{"formula": "Al₂In₃As₅", "sg": "R3m, no. 160", "case": "-1% biaxial strain in the (0001) plane", "xc": "r2SCAN meta-GGA", "a [Å]": 4.152, "c lattice constant [Å]": 51.80, "mass density [g cm⁻³]": 4.979, "mean nearest-neighbour (NN) spacing [Å]": 2.529, "shortest As–neighbor distance in the first coordination shell [Å]": 2.445, "longest As bond length in the first coordination shell [Å]": 2.647}